DFT results

Crystal; Space group; Case; Functional; Unpaired electron count at charge +2; Unpaired electron count at charge +1; Unpaired electron count at charge 0; Unpaired electron count at charge -1
ordered CuAlTe₀.₅S₁.₅; C2, No. 5; vanadium-on-copper substitution; r2SCAN with HSE06 band edges; 2; 3; 4; 3